The etch step (*O)3Si(OSi(CH3)3) + HF(g) + HF(g) → (*O)2SiF(OSi(CH3)3) + *OH + HF(g) (HF breaking the Si-O back bond, with a second HF as the proton's relay) on amorphous SiO2 with 2.1 OSiMe3 and 2.1 OH per nm² (at the Si that starts bonded to O at 1.60, O at 1.60, O at 1.66 and O at 1.66 Å, whose 1.66 Å bond breaks, 1.45 nm² cell) was studied in HSE06-D3(BJ)//r²SCAN+rVV10 with a CCSD(T) cluster correction (remark: not checked against measurements; one patch of a glass that a learned potential made; one site of one small amorphous model; the reference surface relaxed to a lower form), where its E(slab with both reactants co-adsorbed) − E(slab) − ΣE(isolated molecules) equals -0.87 eV, its energy of reaction for infinitely separated reactants and products equals -0.76 eV and its reaction energy ΔEr (free reactants to adsorbed products, desorption excluded) equals -1.25 eV. The reaction PHC(CH3)3* → PC(CH3)3* + H* (decomposition of an adsorbed fragment; the group's H moves to a surface Ge atom that is three or more bonds from its site, and its P atom bonds to a surface Si atom that is two bonds from its site) at the two atoms of one dimer (Si-PHC(CH3)3 and Si-H) on otherwise clean Si₀.₅Ge₀.₅(001)-2×1 with its in-plane lattice constant fixed to that of Si (strain −2.0%) (2.36 nm² supercell) was studied in RPBE//r²SCAN+rVV10 (remark: r2SCAN+rVV10 missed its lab check on barriers; may be too high, as neighbouring dimers tilt alike at a saddle; one random arrangement of the alloy), where its activation barrier equals 0.73 eV and its Ea,rev equals 0.85 eV. Within rev-vdW-DF2, Cu(P(CH3)3) adsorbed on Al/Cu-terminated η2-CuAl(001) (axes b < c < a) is found to have a shortest Cu-Cu bond length at the adsorbate/surface interface of 2.44 Å, a minimum bond length from adsorbed-species copper to surface aluminum of 2.46 Å, an intra-adsorbate Cu–P bond length of 2.19 Å and an intra-adsorbate C–P bond length of 1.83 Å. Within r²SCAN on PBEsol geometries, randomly placed Ag atoms on Ir sites in Ir in Fm-3m (5.8 per 100 lattice sites) is found to have an approximate Ir share of the projected DOS at the Fermi level of 98 % and an approximate Ag share of the projected DOS at the Fermi level of 2 %. Pt on Si's site near the interface of pseudomorphic Si0.75Ge0.25 on Si(001) (d = 2.1 Å from interface 1 into Si₀.₇₅Ge₀.₂₅, NN: 4 Si) was studied in HSE06 hybrid DFT (remark: one site in one model; one charge is only metastable), where its position of the vertical -2 → -1 level above the top of the valence band of Si₀.₇₅Ge₀.₂₅ equals 0.82 eV, its structural relaxation energy after vertical charging, q = -2 to q = -1 equals 0.14 eV and its ΔQ (-1/-2) equals 2.4 amu^½ Å. Within r2SCAN meta-GGA, the hafnium-vacancy pair (HfLa–VO) in hexagonal lanthana (charge state +1, at the O site with 6 La neighbors at 2.73 Å) (remark: such values missed their lab check, which had only other elements) is found to have an initial-state ΔBE(La 3d) vs. defect-free crystal (single atom at r = 4.9 Å from defect center) of 0.28 eV and an initial-state ΔBE(La 3d) vs. defect-free crystal (single atom at r = 5.0 Å from defect center) of 0.19 eV. Within HSE06 hybrid DFT, copper substituting for titanium (CuTi) in tetragonal STO in I4/mcm (spin magnetic moments of 2 and 1 μB in charge states -1 and -2, respectively) (remark: depends on the cell's size; may include a distortion of the host itself; such values missed their lab check) is found to have a relaxation energy in charge state -1, from the equilibrium geometry of charge state -2 of 0.95 eV, a HR factor, q = -1, starting at the q = -2 geometry of 25, an effective phonon energy ħΩ in charge state -1, along the -1/-2 configuration coordinate of 30 meV, a relaxation energy in charge state -2, from the equilibrium geometry of charge state -1 of 1.02 eV, a HR factor, q = -2, starting at the q = -1 geometry of 25 and an effective phonon energy ħΩ in charge state -2, along the -1/-2 configuration coordinate of 32 meV. An O atom (bonded to 3 Ga; 3.14 Å from the defect) at an O vacancy holding two H (charge 0; as two H on metals; the missing O was bonded to 3 Ga; nearest metals Ga at 1.7 Å, Ga at 2.1 Å, Ga at 2.9 Å, Ga at 3.2 Å and Ga at 3.5 Å) in am-Ga₂O₃ was studied in HSE06 on r²SCAN geometries (remark: such values missed their lab check; a learned potential made the glass), where its nuclear quadrupole coupling constant C_Q of ¹⁷O equals -5.14 MHz. An O atom (bonded to 2 Ga and 1 Zn; 3.06 Å from the defect) at interstitial H (charge -1; as a hydroxyl; nearest metals Ga at 2.5 Å, Zn at 2.6 Å, Ga at 2.7 Å, Zn at 2.7 Å and Zn at 2.9 Å) in non-crystalline Ga-Zn oxide of metal composition Ga:Zn = 2:1 was studied in LAK on r²SCAN geometries (remark: such values missed their lab check; a learned potential made the glass; metals trap two of the electrons; includes a lasting rearrangement of the glass), where its nuclear quadrupole coupling constant C_Q of ¹⁷O equals 4.55 MHz. Hf₀.₅Zr₀.₅O₂:Y (Pca2₁, 12.5% cation-site substitution, 3.12% of O sites vacant for charge balance) (on a (001) polar-phase template at +2% epitaxial strain, in its own energetically favored orientation, one Hf₁₄Zr₁₄Y₄O₆₂ quasirandom configuration) was studied in r²SCAN+rVV10, where its ECN(Y) equals 6.7, its d_mean(Y), bond length equals 2.302 Å, its ECN(Hf) equals 6.4, its d_mean(Hf), bond length equals 2.128 Å, its ECN(Zr) equals 6.5 and its d_mean(Zr), bond length equals 2.148 Å. polar o-Hf₀.₅Zr₀.₅O₂ co-doped with cation-site Y (6.25%) and anion-site H (3.12%) (unstressed, disorder represented by a single Hf₁₅Zr₁₅Y₂O₆₂H₂ quasirandom cell) was studied in GGA-PBEsol (remark: not checked against measurements), where its bulk modulus (Voigt–Reuss–Hill average) equals 208 GPa and its isotropic aggregate shear modulus, (GV + GR)/2 equals 103 GPa. Within rev-vdW-DF2, an ordered monolayer of the aminosilane C16H37NSi (O-H* + R-SiMe2(NMe2) → O-SiMe2R* + HNMe2, R = dodecyl) on m-ZrO₂(1̄11) (hydroxylated, 4.5 bridging OH per nm²) (coverage 2.25 molecules nm⁻², 1 per surface cell) (remark: this kind of calculation missed its lab check; such tilts were far too large; includes a rearrangement of the surface) is found to have an off-normal tilt of the molecular chains of 66 °. Within r²SCAN-D4/SMD//B3LYP-D4, the cleavage of the Si–O bond by aqueous F⁻ in the Si(OSiH₃)(OH)₂-OSiH₃ cluster model of SiO₂ (with 6 extra explicit water molecules and 1 M etchant, via an associative route) (remark: this method missed its lab check) is found to have a ΔG(separated reactants → reactant complex) at 25 °C of -2.1 kJ/mol, a G(TS1) − G(separated reactants) for Si–F formation at 25 °C of 23.4 kJ/mol, a G_rel of the intermediate (adduct, 25 °C, separated reactants as reference) of 11.9 kJ/mol, a Gibbs energy of the Si–O cleavage transition state (TS2) at 25 °C measured from the reactants at infinite separation of 50.1 kJ/mol and a G(product complex) − G(separated reactants) at 25 °C of 9.5 kJ/mol. Within r²SCAN on HSE06 geometries, Ti on Hf's site next to interstitial N in monoclinic HfO2 in P21/c (charge 0, spin 1/2, about C1 symmetry, nucleus: Ti with 7 O at 1.94 to 2.54 Å and 1 N at 2.04 Å, part of the defect, 2.04 Å from the atom with the most spin) (remark: transition-metal guests' couplings missed their lab check; this charge is never the stable one; much of the isotropic part may be the PAW potential's error; the orbital term is left out, and may be large; in a test radical the isotropic part was over 25% off the all-electron value) is found to have an isotropic hyperfine parameter a for ⁴⁷Ti of 4.25 MHz. An O atom (of a hydroxyl; neighbours In at 2.25 Å (which has 6 O), In at 2.26 Å (5 O), In at 2.39 Å (6 O); H at 0.988 Å; 0.99 Å from the defect) at interstitial H (charge -1; as a hydroxyl; nearest metals In at 2.6 Å, In at 2.8 Å, In at 2.8 Å, In at 2.8 Å and In at 3.2 Å) in non-crystalline In-Zn oxide of metal composition In:Zn = 2:1 was studied in r2SCAN meta-GGA (remark: such values missed their lab check; a learned potential made the glass; it may ionize in a larger cell; metals trap two of the electrons, and in HSE06 such forms are almost never as stable as charge +1; includes a lasting rearrangement of the glass), where its nuclear quadrupole coupling constant C_Q of ¹⁷O equals -4.32 MHz and its asymmetry ηQ of the quadrupole coupling tensor equals 0.36. rock salt Al0.75Sc0.25N with Mg on 4.17% of the cation sites and Hf on 4.17% of the cation sites (stress-free, one quasi-random Al32Sc12Hf2Mg2N48 cell) was studied in HSE06 on r²SCAN+rVV10 geometries (remark: the same calculation in r2SCAN+rVV10 missed its lab check), where its total energy relative to the wurtzite structure equals 124.7 meV per formula unit.